Computed values

crystal & space group & system & functional & remark & heat of formation [eV atom⁻¹] \\
\hline
Ti$_{5}$Mg$_{3}$ & Cmmm & - & HSE06 hybrid DFT & - & 0.25 \\
RbHgNO3Cl2 & P63/mmc & - & DFT (PBEsol) & - & -0.94 \\
Mn$_{5}$ZnGa$_{4}$ & P4/mmm & - & SevenNet-0 (machine-learned potential) & - & -0.11 \\
SrCd$_{2}$YTe$_{4}$ & Imma & Imma configuration, 46% heteroatomic pairs & HSE06 hybrid DFT & doubtful: it includes the strain energy of another functional's geometry & -1.04 \\